Simulation summary

| Compound | System | Theory | Remark | ¹⁷O QCC (C_Q) [MHz] |
|---|---|---|---|---|
| low-density a-InGaZnO4 model with ρ = 5.53 g·cm⁻³ | O atom (bonded to 3 Ga at 1.85 to 1.92 Å), undefected host, quenched structure no. 8 | r2SCAN with semicore states | such values missed their lab check; a learned potential made the glass | 5.36 |